According to r²SCAN+rVV10, the reaction SrBr* + F* → Sr vacancy + SrFBr(g) at a top Sr atom (originally bonded to 7 F) on SrF₂(111) facet (surface area of 1.29 nm² per cell) (remark: not checked against measurements) has a ΔE_des of the etch product of 6.64 eV.

According to rev-vdW-DF2//r²SCAN+rVV10, the reaction Mn(C2H5)* + Cl* → Mn vacancy + MnCl(C2H5)(g) at a top Mn atom (originally bonded to 5 Cl) on MnCl2(10-14) (1.58 nm² cell) (remark: not checked against measurements) has a ΔE_des of the etch product of 1.84 eV.

At the r²SCAN+rVV10 level, the reaction Fe(acac)2* + F* → Fe vacancy + FeF(acac)2(g) at a top Fe atom (originally bonded to 5 F) on fivefold-coordinated site on FeF₃(011̄2) (surface area of 1.33 nm² per cell) (remark: not checked against measurements; a state may be metastable; crowded by its periodic images) shows a ΔE_des of the etch product of 4.42 eV.

At the RPBE//r²SCAN+rVV10 level, the reaction Cu(py)* + Br* → Cu vacancy + CuBr(py)(g) (py = pyridine) at a top Cu atom (originally bonded to 3 Br) on CuBr(110) facet (surface area of 1.78 nm² per cell) (remark: not checked against measurements; the whole slab distorted, so it may not be the real surface) shows a ΔE_des of the etch product of 0.13 eV.

According to rev-vdW-DF2//r²SCAN+rVV10, the reaction Sn(SCH3)4* → Sn vacancy + Sn(SCH3)4(g) at a top Sn atom (originally bonded to 6 F) on SnF4(001) (1.65 nm² cell) (remark: not checked against measurements; a state may be metastable) has a ΔE_des of the etch product of 3.25 eV.

At the rev-vdW-DF2//r²SCAN+rVV10 level, the reaction Zr(C2H5)2* + 2 F* → Zr vacancy + ZrF2(C2H5)2(g) at a top Zr atom (originally bonded to 6 F; already out on the surface, 6.4 Å from its lattice site) on fluorinated (1̄11) surface of monoclinic ZrO₂ with 18.0 F atoms per nm² (reconstructed surface, 1.33 nm² cell) (remark: not checked against measurements; the surface has many rebuilt forms, and lower ones may exist; the surface is metastable, as it has a lower form) shows a ΔE_des of the etch product of 1.88 eV.

At the ωB97M-V//r²SCAN+rVV10 level, the reaction Zr(OiPr)2* + 2 F* → ZrF2(OiPr)2(g) at the added Zr atom (originally bonded to 6 F) on β-ZrF₄(100) + 1 ZrF₄ unit (surface area of 1.54 nm² per cell) (remark: not checked against measurements; a state may be metastable) shows a ΔE_des of the etch product of 2.80 eV.

According to rev-vdW-DF2//r²SCAN+rVV10, the reaction La(NH2)* + 2 F* → La vacancy + LaF2(NH2)(g) at a top La atom (originally bonded to 9 F) on LaF₃(0001) facet (surface area of 1.33 nm² per cell) (remark: not checked against measurements) has a ΔE_des of the etch product of 5.37 eV.

At the r²SCAN+rVV10 level, the reaction Co(NMe2)2* → Co vacancy + Co(NMe2)2(g) at a top Co atom (originally bonded to 5 Cl) on CoCl₂(101̄4) facet (surface area of 1.49 nm² per cell) (remark: not checked against measurements) shows a ΔE_des of the etch product of 3.42 eV.

At the rev-vdW-DF2//r²SCAN+rVV10 level, the reaction Fe(py)2* + 2 Cl* → Fe vacancy + FeCl2(py)2(g) (py = pyridine) at a top Fe atom (originally bonded to 5 Cl) on FeCl₂(101̄4) facet (surface area of 1.50 nm² per cell) (remark: not checked against measurements; includes a rearrangement of the surface; its electronic state is in doubt; the vacancy's form may be peculiar to r2SCAN+rVV10) shows a ΔE_des of the etch product of 0.89 eV.

At the RPBE//r²SCAN+rVV10 level, the reaction Ga(NMe2)3* → Ga(NMe2)3(g) at the added Ga atom (originally bonded to 6 F) on (011̄2) GaF₃ with one additional GaF₃ unit (surface area of 2.01 nm² per cell) (remark: not checked against measurements) shows a ΔE_des of the etch product of 1.04 eV.

According to HSE06-D3(BJ)//r²SCAN+rVV10, the reaction GaCl3(NMe3)2* + 3 H* (on O) → Ga vacancy holding 3 H + GaCl3(NMe3)2(g) at a top Ga atom (originally bonded to 3 O) on clean β-Ga₂O₃(010) (surface area of 1.37 nm² per cell) (remark: not checked against measurements; a state may be metastable; the surface is metastable, as it has a lower form) has a ΔE_des of the etch product of 2.49 eV.

According to ωB97M-V//r²SCAN+rVV10, the reaction Sc(HCOO)2* + F* → Sc vacancy + ScF(HCOO)2(g) at a top Sc atom (originally bonded to 6 F) on sixfold-coordinated site on ScF₃(100) (surface area of 1.62 nm² per cell) (remark: not checked against measurements; includes a rearrangement of the surface; the vacancy's form may be peculiar to r2SCAN+rVV10) has a ΔE_des of the etch product of 5.12 eV.

At the RPBE//r²SCAN+rVV10 level, the reaction Cr(hfac)2* + F* → Cr vacancy + CrF(hfac)2(g) at a top Cr atom (originally bonded to 5 F) on fivefold-coordinated site on CrF₃(011̄2) (surface area of 1.27 nm² per cell) (remark: not checked against measurements; a state may be metastable; includes a rearrangement of the surface) shows a ΔE_des of the etch product of 0.42 eV.

According to rev-vdW-DF2//r²SCAN+rVV10, the reaction In(DME)* + 3 F* → In vacancy + InF3(DME)(g) (DME = 1,2-dimethoxyethane) at a top In atom (originally bonded to 6 F) on InF₃(011̄2) facet (surface area of 1.17 nm² per cell) (remark: not checked against measurements) has a ΔE_des of the etch product of 3.90 eV.

According to RPBE//r²SCAN+rVV10, the reaction Ba(C2H5)2* → Ba vacancy + Ba(C2H5)2(g) at a top Ba atom (originally bonded to 7 F) on BaF2(111) (1.48 nm² cell) (remark: not checked against measurements) has a ΔE_des of the etch product of 3.14 eV.

According to r²SCAN+rVV10, the reaction Ca(C2H5)2* → Ca vacancy + Ca(C2H5)2(g) at a top Ca atom (originally bonded to 7 F) on CaF2(111) (1.52 nm² cell) (remark: not checked against measurements) has a ΔE_des of the etch product of 5.66 eV.

At the RPBE//r²SCAN+rVV10 level, the reaction Hf(Me2amd)2* + 2 F* → Hf vacancy + HfF2(Me2amd)2(g) (Me2amd = N,N'-dimethylacetamidinate) at a top Hf atom (originally bonded to 6 F) on HfF₄(1̄11) facet (surface area of 1.78 nm² per cell) (remark: not checked against measurements) shows a ΔE_des of the etch product of 0.83 eV.

According to HSE06-D3(BJ)//r²SCAN+rVV10, the reaction Cd(OCH3)* + F* → Cd vacancy + CdF(OCH3)(g) at a top Cd atom (originally bonded to 7 F) on CdF₂(111) facet (surface area of 1.50 nm² per cell) (remark: not checked against measurements; a state may be metastable) has a ΔE_des of the etch product of 4.36 eV.

According to ωB97M-V//r²SCAN+rVV10, the reaction AlCl3(DME)* + 3 H* (on O) → Al vacancy holding 3 H + AlCl3(DME)(g) (DME = 1,2-dimethoxyethane) at a top Al atom (originally bonded to 3 O) on bare α-Al2O3(0001) (1.37 nm² cell) (remark: not checked against measurements; a state may be metastable) has a ΔE_des of the etch product of 3.65 eV.

According to RPBE//r²SCAN+rVV10, the reaction Hf(en)* + 4 F* → Hf vacancy + HfF4(en)(g) (en = ethylenediamine) at a top Hf atom (originally bonded to 6 F; already out on the surface, 6.3 Å from its lattice site) on fluorinated (1̄11) surface of monoclinic HfO₂ with 18.3 F atoms per nm² (reconstructed surface, 1.31 nm² cell) (remark: not checked against measurements; includes a rearrangement of the surface; the surface has many rebuilt forms, and lower ones may exist; the surface is metastable, as it has a lower form) has a ΔE_des of the etch product of 0.84 eV.

At the ωB97M-V//r²SCAN+rVV10 level, the reaction ZnI2* → Zn vacancy + ZnI2(g) at a top Zn atom (originally bonded to 4 Cl) on (100)-oriented δ-ZnCl₂ surface (surface area of 1.82 nm² per cell) (remark: not checked against measurements) shows a ΔE_des of the etch product of 2.44 eV.

According to r²SCAN+rVV10, the reaction Ti(CF3COO)4* + 4 H* (on O) → Ti vacancy holding 4 H + Ti(CF3COO)4(g) at a top Ti atom (originally bonded to 5 O) on bare anatase TiO2(101) (1.55 nm² cell) (remark: not checked against measurements; a state may be metastable; the last uptake includes an O atom's return to its site) has a ΔE_des of the etch product of 4.36 eV.

According to ωB97M-V//r²SCAN+rVV10, the reaction Mg(Me2amd)* + F* → Mg vacancy + MgF(Me2amd)(g) (Me2amd = N,N'-dimethylacetamidinate) at a top Mg atom (originally bonded to 5 F) on MgF2(110) (1.58 nm² cell) (remark: not checked against measurements) has a ΔE_des of the etch product of 5.56 eV.

According to rev-vdW-DF2//r²SCAN+rVV10, the reaction Sn(CH3)3* + F* → Sn vacancy + SnF(CH3)3(g) at a top Sn atom (originally bonded to 5 O and 1 F) on fluorinated (110)-oriented rutile SnO₂ with a surface fluorine concentration of 9.3 atoms nm⁻² (surface area of 1.29 nm² per cell) (remark: not checked against measurements; a state may be metastable; sensitive to the slab's thickness) has a ΔE_des of the etch product of 2.06 eV.

At the ωB97M-V//r²SCAN+rVV10 level, the reaction YCl3(NH3)2* + 3 H* (on O) → Y vacancy holding 3 H + YCl3(NH3)2(g) at a top Y atom (originally bonded to 5 O) on Y₂O₃ (bixbyite), (111) surface, no adsorbates (surface area of 1.94 nm² per cell) (remark: not checked against measurements; a state may be metastable) shows a ΔE_des of the etch product of 6.22 eV.

At the r²SCAN+rVV10 level, the reaction Cu(C2H5)* → Cu vacancy + Cu(C2H5)(g) at a top Cu atom (originally bonded to 3 Cl) on CuCl(110) facet (surface area of 1.60 nm² per cell) (remark: not checked against measurements; the whole slab distorted, so it may not be the real surface) shows a ΔE_des of the etch product of 2.66 eV.

According to ωB97M-V//r²SCAN+rVV10, the reaction Al(CF3COO)3* → Al vacancy + Al(CF3COO)3(g) at a top Al atom (originally bonded to 6 F) on α-AlF₃(011̄2), six-coordinated site (surface area of 1.92 nm² per cell) (remark: not checked against measurements; a state may be metastable) has a ΔE_des of the etch product of 5.88 eV.

According to HSE06-D3(BJ)//r²SCAN+rVV10, the reaction Pd(CF3COO)2* → Pd vacancy + Pd(CF3COO)2(g) at a top Pd atom (originally bonded to 4 Cl) on α-PdCl₂, (110) surface (surface area of 1.55 nm² per cell) (remark: not checked against measurements) has a ΔE_des of the etch product of 3.90 eV.

At the r²SCAN+rVV10 level, the reaction Cu(CF3COO)2* → Cu vacancy + Cu(CF3COO)2(g) at a top Cu atom (originally bonded to 4 Cl) on CuCl₂(001) facet (surface area of 1.67 nm² per cell) (remark: not checked against measurements; a lower magnetic state may exist) shows a ΔE_des of the etch product of 2.72 eV.

According to r²SCAN+rVV10, the reaction CuCl(CO)2* + H* (on O) → Cu vacancy holding 1 H + CuCl(CO)2(g) at a top Cu atom (originally bonded to 1 O) on pristine Cu₂O(111) surface (surface area of 1.24 nm² per cell) (remark: not checked against measurements; a state may be metastable; its electronic state is in doubt) has a ΔE_des of the etch product of 2.69 eV.

At the r²SCAN+rVV10 level, the reaction Co(acac)2* → Co vacancy + Co(acac)2(g) at a top Co atom (originally bonded to 5 F) on CoF₂(110) facet (surface area of 1.25 nm² per cell) (remark: not checked against measurements; another spin state is close in energy; crowded by its periodic images) shows a ΔE_des of the etch product of 3.22 eV.